Compound	Symmetry	System	Functional	Remark	Density of states N(E) averaged over approximately E_F ± 0.2 eV [states/eV per atom]
Sn₈AuPd	C222	-	DFT-PBEsol	doubtful	0.421
(001)-oriented MnP-type CrP surface	Pnma	8.8 Å thick layer	DFT-PBEsol	doubtful	1.108